{"compound": "Ge2WF8", "space_group": "P-1", "method": "r2SCAN+U+rVV10", "hole mass (at 12° from the normal to the ac plane) [m_e]": 14, "hole mass (at 24° from the normal to the bc plane) [m_e]": 49}
{"compound": "CoNi2Pt", "space_group": "Cm", "method": "r²SCAN", "electrons per atom (filled shells, Co 3d)": 7.7, "band centre from the Fermi level (filled shells, Co 3d) [eV]": -2.68, "electrons per atom (filled shells, Ni 3d)": 8.8, "band centre from the Fermi level (filled shells, Ni 3d) [eV]": -2.21, "electrons per atom (filled shells, Pt 5d)": 9.0, "band centre from the Fermi level (filled shells, Pt 5d) [eV]": -4.15}
{"compound": "Zn3Ag2Nb", "space_group": "P4/mmm", "method": "r²SCAN", "remark": "metallic, and in good metals electrons carry most of the heat", "bulk over shear modulus": 2.83, "longitudinal sound speed [km/s]": 4.45, "transverse sound speed [km/s]": 2.18, "mean sound speed [km/s]": 2.45, "Debye temperature [K]": 292, "minimum lattice thermal conductivity [W/(m K)]": 0.78}
{"compound": "PdAg2P2O7", "space_group": "C2/c", "method": "r²SCAN", "electron density of states mass [m_e]": 4.1, "effective density of conduction states at 300 K [per cm³]": 2.1e+20, "distance to the next conduction band [eV]": 0.48, "hole mass [m_e]": 2.6, "hole density of states mass [m_e]": 2.6, "effective density of valence states at 300 K [per cm³]": 1e+20}
{"compound": "Ca2CoAuN", "space_group": "P4/mmm", "method": "r²SCAN", "plasma frequency [eV]": 3.69, "rms Fermi velocity [×10⁵ m/s]": 4.99, "resistivity times mean free path [×10⁻¹⁶ Ω m²]": 19.1, "lowest plasma frequency [eV]": 3.45, "highest plasma frequency [eV]": 4.13, "resistivity times mean free path along best axis [×10⁻¹⁶ Ω m²]": 19.0}
{"compound": "monoclinic 1T'-WTe2", "method": "r2SCAN+rVV10", "absorption of a small sphere in water (400 to 700 nm) [μm²/μm³]": 6.6, "absorption of a small sphere in water (700 to 1350 nm) [μm²/μm³]": 3.3}
{"compound": "BaSCNCl", "space_group": "P21/m", "method": "r²SCAN", "electron density of states mass [m_e]": 2.3, "effective density of conduction states at 300 K [per cm³]": 8.8e+19, "distance to the next conduction band [eV]": 0.17, "hole mass [m_e]": 3.1, "hole density of states mass [m_e]": 4.5, "effective density of valence states at 300 K [per cm³]": 2.4e+20}
{"compound": "K3Ta3O12B2", "space_group": "P-62m", "method": "r²SCAN", "quadrupole coupling size (Ta) [MHz]": 1014, "highest NQR line (Ta) [MHz]": 217, "field gradient Vzz (B) [×10²¹ V/m²]": 2.40, "field gradient's asymmetry (B)": 0.00, "quadrupole coupling size (B) [MHz]": 2.36, "highest NQR line (B) [MHz]": 1.18}
{"compound": "Ga2Ni9Nb", "space_group": "P4/mmm", "method": "r²SCAN", "magnetic moment [μB/atom]": 0.07}
{"compound": "In2ScTlCl6", "space_group": "R-3", "method": "r2SCAN+rVV10", "field gradient Vzz (In) [×10²¹ V/m²]": -3.59, "field gradient's asymmetry (In)": 0.00, "quadrupole coupling size (In) [MHz]": 67.0, "highest NQR line (In) [MHz]": 11.2, "field gradient Vzz (Cl) [×10²¹ V/m²]": 3.87, "field gradient's asymmetry (Cl)": 0.99}
{"compound": "Y6N3SeS2", "space_group": "C2/m", "method": "r²SCAN", "mean Bader charge (Y) [e]": 1.80, "mean Bader charge (N) [e]": -2.07, "mean Bader charge (Se) [e]": -1.47, "mean Bader charge (S) [e]": -1.54}
{"compound": "Sc5NbGa6", "space_group": "C2/m", "method": "r²SCAN", "magnetic moment [μB/atom]": 0.00}